regular Si-Si bond with added 2 H near the interface of SiO2 on Si(001) (model 2), 1.9 Å into the Si from interface 1 by r2SCAN (remark: one site in one model; one charge is only metastable; the same calculation in HSE06 missed its lab check) -> transition level above valence band of Si (+2/+1) -0.04 eV
O vacancy near the interface of a HfO2 and SiO2 bilayer on Si(001), HfO2 outermost, 2.1 Å into the amorphous SiO2 from interface 2, the first interface of SiO2 with HfO2, at a site bonded to 2 Si by HISS (remark: one site in one model; a metastable level in HSE06; includes a wider rearrangement of the stack; not converged with the cell's size; the same calculation in HSE06 missed its lab check) -> transition level above valence band of Si (+2/+1) 0.50 eV